DFT results

According to HSE, missing O atom with S added, near the boundary of amorphous SiO2 on amorphous InGaZnO4 (model 2) (0.5 Å into the a-InGaZnO4 from interface 1) (remark: one site in one model; this method missed its lab check) has an isotropic S-33 hyperfine coupling of the atom with the most spin (charge state +3) of 23.2 MHz.